Task: estimate the hybrid DFT (HSE06) result for monoclinic MgCd$_3$S$_2$Se$_2$ [Pm].
Answer: directionally averaged hole effective mass (harmonic mean) 0.429 m0, arithmetic mean of the Voigt and Reuss shear moduli 17.84 GPa, Young's modulus E in the Hill approximation 48.24 GPa, VRH Poisson's ratio 0.352, longitudinal wave speed c$_L$ in a polycrystal 4.130 km/s and v$_t$ (polycrystal) 1.976 km/s

Q: What does r2SCAN+D3(BJ) give for WVS3Se [P3m1] (+1.5% biaxial strain parallel to (0001), zero out-of-plane strain)?
A: The electronic density of states near the Fermi level (within about 0.2 eV) is 0.241 states/eV per atom, the near-E$_F$ spin polarization is -39.00 %, the maximum local spin moment is 1.026 Bohr magnetons, the total energy per atom referenced to zero strain is 6.311 meV per atom and the mean biaxial stress (tension positive) is 3.426 GPa.

Task: estimate the vdW-DF2 result for cubic CsLuRuH$_6$ [F$\bar{4}$3m].
Answer: mean atomic volume 13.5 Å3/atom

Q: What does hybrid DFT (HSE06) give for tetragonal LiCu$_2$BiS$_4$ [I$\bar{4}$2m] (+1.5% (001) biaxial strain) (remark: without LO-TO splitting)?
A: The highest-frequency Γ mode without LO–TO splitting is 358 cm^-1.

Q: What does DFT (r2SCAN) give for cubic ordered Mg$_{0.75}$Hg$_{0.25}$Se [P$\bar{4}$3m]?
A: The crystal density is 4.534 g/cm^3, the nearest-neighbor distance averaged over all atoms is 2.585 angstrom, the a is 5.999 angstrom and the average nearest-neighbor distance at the 4-coordinate Se site is 2.598 angstrom.

Task: estimate the DFT (PBEsol) result for TaAu2Al [P63/mmc].
Answer: calculated band gap E$_g$ 0.00 eV

Task: estimate the DFT (r2SCAN) result for cubic Ni$_2$AuAg [Fm$\bar{3}$m] (remark: without LO-TO splitting).
Answer: highest-frequency Γ mode without LO–TO splitting 211 cm^-1

Q: What does hybrid DFT (HSE06) give for trigonal Ce$_2$N$_2$Se [P$\bar{3}$m1] (-3% (0001) biaxial strain) (remark: without LO-TO splitting)?
A: The highest-frequency Γ mode without LO–TO splitting is 475 cm^-1.

Task: estimate the DFT-LDA result for cubic NiV [Pm$\bar{3}$m].
Answer: electronic density of states near the Fermi level (within about 0.2 eV) 1.965 states/eV per atom, average Fermi velocity 2.494 10⁵ m/s and maximum local spin moment 0.000 Bohr magnetons

Task: estimate the PBE0 result for rhombohedral zinc silicon nitride (ZnSiN$_2$) [R3m] (external pressure of 20 GPa).
Answer: calculated direct gap E$_g$,dir 3.311 eV

Q: What does DFT (PBEsol) give for trigonal PdAuNiSn$_2$ [P3m1] (+0.5% (10$\bar{1}$0) biaxial strain)?
A: The electronic density of states near the Fermi level (within about 0.2 eV) is 0.407 states/eV per atom, the total energy per atom referenced to zero strain is 0.277 meV per atom and the mean biaxial stress (tension positive) is 0.600 GPa.

Task: estimate the r2SCAN+D4 result for rhombohedral In$_3$AlPAs$_3$ [R3m] (-1.5% [1$\bar{1}$00] uniaxial strain).
Answer: calculated direct gap E$_g$,dir 0.750 eV